First-principles data

r²SCAN gives Cu5Si3 (P-3) a volume of 14 Å³/atom. r²SCAN gives Mn4Rh2PdPt (I4/mmm) a volume of 14 Å³/atom. r²SCAN gives InPaO4 (Pbcn) a density of 8.07 g/cm³, an energy above competing phases of 50 meV/atom and a cohesive energy of 6.32 eV/atom. r²SCAN+rVV10 gives Ni2InSb3 (P2) a volume of 23 Å³/atom. r²SCAN+U gives SrTiO2 (R-3m) a density of 5.21 g/cm³ and an energy above competing phases of 235 meV/atom. r²SCAN+U+rVV10 predicts that YBiCoO6 (Pna21) has a calculated least direct gap of 1.30 eV. r²SCAN predicts that Co4Zn (R-3m) has a shear modulus of 86 GPa and a Young's modulus of 224 GPa. r²SCAN+rVV10 predicts that ZrSe4 (P21/m) has a net magnetic moment of 0.0 μB/atom. r²SCAN predicts that MnAgAs (P4/nmm) has a net magnetic moment of 0.0 μB/atom. r²SCAN+rVV10 gives GeSe2 (germanium diselenide) (C2/m) a volume of 27 Å³/atom. r²SCAN gives SrGa2Sn3 (P4_2/mmc) a volume of 29 Å³/atom. the learned potential PET-MAD, at its own relaxed structure and not DFT's gives Bi2Zn4Te7 (P3m1) a volume in a learned potential, at its own relaxed structure of 31.25 Å³ per atom, a formation energy in a learned potential, at its own relaxed structures of -0.453 eV per atom and an energy above rivals in a learned potential, at its own relaxed structures of 25 meV per atom. r²SCAN predicts that Hf4Ta2ReC3N2 (P6_3/mmc) has a volume of 13 Å³/atom. r²SCANh predicts that MnInF3 (P2_13) has a formation energy of -2.5 eV/atom. r²SCAN gives CaMgBe4P4 (I-4m2) a formation energy of -0.6 eV/atom. r²SCAN+rVV10 predicts that Mn3RuGaSb5 (R3m) (remark: the magnetic order is undecided) has a net magnetic moment of 0.0 μB/atom. r²SCAN predicts that CaAl2TaS6 (P2_1) has a density of 3.44 g/cm³, an energy above competing phases of 47 meV/atom and a cohesive energy of 4.96 eV/atom. r²SCAN predicts that K2Na3B3 (P4mm) (remark: the magnetic order is undecided) has a net magnetic moment of 0.0 μB/atom. r²SCAN gives SrZnSb3 (P4/nmm) a net magnetic moment of 0.0 μB/atom. r²SCAN+U+rVV10 predicts that BaFe2O3(OH)2·7H2O (P-1) has a bulk modulus of 29 GPa. HSE06 gives Cs4NaPbNS3 (P1) a net magnetic moment of 0.0 μB/atom. r²SCAN predicts that Ca2Ga(CN2)2N (Pm) has a density of 3.04 g/cm³, an energy above competing phases of 121 meV/atom and a cohesive energy of 5.45 eV/atom. r²SCAN+DMFT at 600 K with a fixed double counting, paramagnetic predicts that Nb4CrMn2Be6 (R-3m) (double counting: fixed, bands: r2scan, kelvin: 600) has a paramagnet's gap by DMFT of 0.0 eV, a paramagnet's largest lasting local moment along one axis by DMFT of 2.00 μB and a largest instantaneous local moment along one axis by DMFT of 2.66 μB. r²SCAN+rVV10 gives BeGaSiP3 (Cc) a volume of 18 Å³/atom. r²SCAN+rVV10, by a search for non-collinear orders predicts that MnAl2Te4 (P-3m1) has a net moment with spins free to turn of 0.00 μB per formula unit. HSE06 gives Mg3Rh2H12 (P-3) a calculated least direct gap of 4.18 eV. r²SCAN gives the (102) surface plane of Mn3Ni24Ge5 (P4/mmm) a surface energy of 2.4 J/m2. r²SCAN+rVV10 gives Cu4SnO4 (P1) (remark: the magnetic order is undecided) a largest atomic moment of 0.59 μB, a size of the spin polarisation at Fermi level of 2 % and a lead of parallel spins over the best other order of -52 meV per magnetic atom. PBEsol predicts that Ag3GaI4 (Cm) (compare: mixture) has a volume in PBEsol of 33.16 Å³ per atom and a formation energy in PBEsol of -0.194 eV per atom. r²SCAN predicts that PtGaAl (P4/nmm) has a density of 9.37 g/cm³, an energy above competing phases of 2 meV/atom, a cohesive energy of 4.84 eV/atom and a states at Fermi level of 0.35 per eV per atom. r²SCAN gives the (350) surface of Fr2PtSb2 (Cmcm) a surface energy of 0.2 J/m2. r²SCAN+U predicts that CuFeHf2O6 (Pc) has a volume of 12 Å³/atom.